First-principles data

## trigonal GeSTl (space group #164)
r2SCAN+rVV10 results
mass per unit volume: 6.24 g cm⁻³
E_hull (compound itself excluded from the hull): 89 meV per atom
cohesive energy per atom: 3.45 eV per atom

## tetragonal Ge2Mn2Th (space group #139)
DFT-r2SCAN results
mass per unit volume: 8.58 g cm⁻³
E_hull (compound itself excluded from the hull): -126 meV per atom
cohesive energy per atom: 4.63 eV per atom
DOS at E_F: 0.26 per eV per atom